Formula & Case & Theory & Hirshfeld charge of the niobium atom [e] & Lowest Cl Hirshfeld atomic charge [e] & Most positive Hirshfeld charge on a single Cl atom [e] & HPA charge on the py ligand [e] \\
\hline
gaseous NbCl5(py) & name: pentachloro(pyridine)niobium & ωB97X-D3(BJ) & 0.71 & -0.20 & -0.13 & 0.22 \\